{"compound": "D0a NbNi3", "method": "r²SCAN", "Nb root mean square displacement (1D RMSD) at 298 K [Å]": 0.061, "Ni root mean square displacement (1D RMSD) at 298 K [Å]": 0.068}
{"compound": "α-AuSe", "method": "HSE06 + SOC", "undoped Seebeck coefficient at room temperature in the density-of-states scattering model [μV K⁻¹]": -16, "undoped Seebeck coefficient at 600 K in the density-of-states scattering model [μV K⁻¹]": -20, "undoped Seebeck coefficient at 900 K in the density-of-states scattering model [μV K⁻¹]": -19}